DFT results

| Compound | Space group | Case | Functional | Remark | Result |
|---|---|---|---|---|---|
| ZnSnI5Br | - | sheet | rSCAN | doubtful | IP 6.40 eV |
| SnPbO2 | - | sheet | HSE06 | - | CBM depth below vacuum 1.87 eV |
| B6P5N | - | sheet | MACE-MPA-0+D3(BJ) (machine-learned potential) | doubtful: the cell and its end members may not have kept one structure | alloy formation energy referenced to the corresponding BN and BP sheets 200.5 meV per atom |
| SnPbSeTe | R3m, rhombohedral | (11-20) surface, 8.8 Å film | PBEsol | - | IP 4.61 eV |
| ordered Ge0.75Si0.25 | P-4m2, tetragonal | Ge_Si^0 center, 32-atom cell, Ge-rich | MACE-MPA-0 (machine-learned potential) | - | formation energy E_f 0.01 eV |
| Pt2SnS6 | - | Se_S center (next to 1 Pt and 2 Sn) in a sheet, 1 in 18 | r2SCAN | doubtful | IP 6.35 eV |
| NbHfS4 | P-3m1, trigonal | V_Nb^0 center, 24-atom cell, from the pure elements | optB88-vdW | doubtful: it includes the strain energy of another functional's geometry | formation energy E_f 4.67 eV |
| Ag2Al3 | C2/m | (001) surface, 15.0 Å film | r2SCAN | - | electronic DOS in a window of about ±0.2 eV centered on the Fermi energy 0.374 states/eV per atom |
| HgCd2Be2Te5 | R3m, rhombohedral | (11-20) surface, 8.6 Å film | LDA | - | CBM depth below vacuum 3.95 eV |
| ordered Na1.5Li0.5CO3 | Cm, monoclinic | - | MACE-MPA-0+D3(BJ) (machine-learned potential) | - | formation energy per atom -1.93 eV/atom |
| MnBe3 | Pm-3m, cubic | (111) surface, 9.3 Å film | PBEsol | - | electronic DOS in a window of about ±0.2 eV centered on the Fermi energy 0.450 states/eV per atom; spin polarization ratio near the Fermi energy -1.28 %; highest spin magnetic moment among all atomic sites 0.376 μ_B |
| anti-CdI2-type Ta2C | - | (10-10) surface, 16.1 Å film | PET-OMat-S (machine-learned potential) | - | surface energy 3.23 J m⁻² |
| HfC | - | (001) film, about 12 Å thick, with Nb for the outermost Hf | PBE | - | electronic DOS in a window of about ±0.2 eV centered on the Fermi energy 0.170 states/eV per atom |
| ordered W0.5Mo0.5STe | P3m1, trigonal | W_Mo^0 center (next to 6 S), 36-atom cell, from the pure elements | MACE-MPA-0+D3(BJ) (machine-learned potential) | - | formation energy E_f 0.19 eV |
| SnZnO3 | C2/m, monoclinic | - | PBE | - | cell length a 13.04 Å; b-axis lattice constant 3.276 Å; c-axis lattice parameter 6.174 Å; density 6.027 g/cm3; ⟨dNN⟩ 1.988 Å; interaxial angle β in the conventional cell 104.2 ° |
| Heusler InAg2Li | - | (110) surface, 4.7 Å film | r2SCAN | - | work function 3.74 eV |
| MoTaSe3Te | P3m1, trigonal | I_Te center, 1 in 4 | PET-OMat-S (machine-learned potential) | doubtful: it includes the strain energy of another functional's geometry | substitution energy E_sub -0.15 eV |
| BiSbSTe2 | Cm, monoclinic | - | r2SCAN | - | density 6.361 g/cm3; ⟨dNN⟩ 2.895 Å; cell length a 20.98 Å; b-axis lattice constant 4.233 Å; c-axis lattice parameter 7.334 Å; interaxial angle β in the conventional cell 97.74 ° |
| alumotantite (TaAlO4) | - | - | AM05 | doubtful: it includes the strain energy of another functional's geometry | formation energy per atom -2.93 eV/atom |
| NiPdCoFe3 | Cm, monoclinic | - | r2SCAN | - | total magnetic moment per atom 1.87 μB/atom |
| ordered Sn0.5Ge0.5S | Pmc21, orthorhombic | - | HSE06@PBE | - | calculated Eg 1.58 eV |
| ZrSnS4 | P2/m | sheet, 1 layer | PBE+D3(BJ) | doubtful: the gap is so narrow that the bands may be inverted | electron effective mass m* 0.36 m_e |
| MnNiAl | P63/mmc | - | PBE | - | total magnetic moment per atom 1.08 μB/atom |
| TiNi2Al3 | P-3m1 | (10-10) surface, 4.8 Å film | r2SCAN+rVV10 | doubtful: it includes the strain energy of another functional's geometry | surface energy 1.76 J m⁻² |